When La- and Mo-codoped o-ZrO₂ (Pca2₁), La at 6.25% and Mo at 3.12% of the cation sublattice (no applied stress, one SQS realization with cell contents Zr₂₉La₂MoO₆₄) is calculated with DFT-HSE06, the mean static dielectric constant at fixed strain is 27.8, the static dielectric tensor component ε11 at fixed strain, with 1 along the long axis a is 22.6, the constant-strain static dielectric constant, b-axis component is 30.3 and the static relative permittivity εr along the polar c-axis at constant strain is 30.6.
We ran DFT-HSE06 on Ga on N's site in wurtzite GaN (P63mc) (charge +1, spin 3/2, about C3v symmetry) and found that its N↑ − N↓ summed over all Ga atoms is 2.00 electrons and its N↑ − N↓ summed over all N atoms is 1.01 electrons.
We ran HISS on an As dangling bond (backed by one As, one Ga and one In) with added F near the interface of Al2O3 on As-terminated In0.5Ga0.5As(001) (1.3 Å from interface 2 on the In₀.₅Ga₀.₅As side, bottom As-terminated In₀.₅Ga₀.₅As(001) surface in contact with Al₂O₃) (remark: one site in one model; a lower structure may be missing; the passivant doesn't stay bonded at the defect; the defect moves or rebonds away from this site; the same calculation in HSE06 missed its lab check) and found that its -1/-2 CTL relative to the In₀.₅Ga₀.₅As VBM is 0.44 eV.
When antipolar Pbca HfO₂ co-doped with 12.5% Y and 6.25% Si on the cation sublattice and charge-compensated by 3.12% vacancies on the O sublattice (no applied stress, one SQS realization with cell contents Hf₂₆Y₄Si₂O₆₂) is calculated with DFT (LDA) (remark: not checked against measurements; the polar phase is strongly distorted), the energy relative to the polar o-phase (Pca2_1) is -5.4 meV per formula unit.